Simulation summary

HSE06 run on V_O with added F near the a-ZrO2/a-Al2O3 interface, within non-crystalline Al2O3, 0.9 Å from interface no. 1 (remark: one site in one model; includes a wider rearrangement of the stack; not checked against measurements) finished: EB, positive when bound, relative to interstitial F 5.5 Å deep in amorphous Al2O3, EF = E_CBM of amorphous ZrO2 = 0.35 eV